| Crystal | System | Method | Remark | Shortest In–O separation, defect charge +3 [Å] | Δr(In) from the lattice site, q = +3 [Å] | Shortest In–O separation, defect charge +2 [Å] | Δr(In) from the lattice site, q = +2 [Å] | Shortest In–O separation, defect charge -1 [Å] | Δr(In) from the lattice site, q = -1 [Å] |
|---|---|---|---|---|---|---|---|---|---|
| zircon (ZrSiO4) | substitutional In on the Si site | r2SCAN meta-GGA | this charge state isn't settled | 1.96 | 1.68 | 1.92 | 1.40 | 1.93 | 0.02 |